Within DFT-PBE, YPbPS (P4/mmm) is found to have a formation energy of -1.06 eV per atom.
NiIrPd2Ge2 (P-6m2) was studied in PET-OMat-S (machine-learned potential), where its formation energy equals -0.28 eV per atom.
Within r²SCANh, TiSiC2 (P3m1) (at 6 GPa) is found to have a calculated smallest direct gap of 2.240 eV.
Within vdW-DF-cx, TaMoSe2Te2 (P-6m2) (+3.6% biaxial strain in the (0001) plane) is found to have a calculated band gap Eg of 0.00 eV.